Within MACE-MPA-0 (machine-learned potential), rhombohedral Y$_8$InSb$_3$Te$_4$ (space group #166) is found to have an elastic stiffness coefficient c$_{44}$ of 45.67 GPa, a VRH Poisson's ratio of 0.267, a longitudinal wave velocity of the polycrystalline aggregate of 3.980 km/s, a polycrystalline transverse sound velocity of 2.243 km/s and a θ$_D$^el of 239.2 K.
Within MACE-MPA-0 (machine-learned potential), hexagonal indium cobalt sulfide (InCoS$_2$) (space group #194) is found to have an elastic stiffness coefficient c$_{44}$ of 8.04 GPa, a VRH Poisson's ratio of 0.355, a longitudinal wave velocity of the polycrystalline aggregate of 3.559 km/s, a polycrystalline transverse sound velocity of 1.686 km/s and a θ$_D$^el of 210.4 K.
Within r2SCAN meta-GGA, L12 LaPd3 (space group Pm-3m) is found to have an elastic stiffness coefficient c$_{44}$ of 50.61 GPa, a VRH Poisson's ratio of 0.326, a longitudinal wave velocity of the polycrystalline aggregate of 4.220 km/s, a polycrystalline transverse sound velocity of 2.146 km/s and a θ$_D$^el of 270.3 K.
AgLi2LaBi2 (space group P-3m1) was studied in DFT (PBEsol), where its elastic stiffness coefficient c$_{44}$ equals 15.98 GPa, its VRH Poisson's ratio equals 0.361, its longitudinal wave velocity of the polycrystalline aggregate equals 2.916 km/s, its polycrystalline transverse sound velocity equals 1.358 km/s and its θ$_D$^el equals 159.3 K.